At the r²SCAN molecular dynamics level, the recoil ejection of Si(OH) from the surface of Si0.5Ge0.5(100), with OH on each dimer's Si and H on its Ge, on alternate sides of the row (kick along the outward normal to the group Si(OH) as a whole, which has 2 Si-Si and 1 Si-Ge bonds to the surface and whose Si lies 2.18 Å below the highest atom, 1.22 nm² cell at 0 K, one trajectory after a recoil of 8.413 eV) shows a Si(OH) center-of-mass kinetic energy along the surface normal at 103.29 fs of 0.92 eV and a Si(OH) center-of-mass kinetic energy along the surface normal at 130.29 fs of 0.66 eV.
According to r²SCAN molecular dynamics, the recoil ejection of Si(OH) from the surface of rearranged form of amorphous SiO2 with OH (kick along the outward normal to the group Si(OH) as a whole, which has 3 Si-O bonds to the surface and whose Si lies 1.69 Å below the highest atom, 1.45 nm² cell at 0 K, one trajectory after a recoil of 25.65 eV) (remark: a learned potential made the glass) has a Si(OH) center-of-mass kinetic energy along the surface normal at 5.13 fs of 22.66 eV, a Si(OH) center-of-mass kinetic energy along the surface normal at 10.38 fs of 17.26 eV, a Si(OH) center-of-mass kinetic energy along the surface normal at 17.06 fs of 12.28 eV, a Si(OH) center-of-mass kinetic energy along the surface normal at 24.55 fs of 9.01 eV, a Si(OH) center-of-mass kinetic energy along the surface normal at 33.16 fs of 6.53 eV and a Si(OH) center-of-mass kinetic energy along the surface normal at 43.54 fs of 5.13 eV.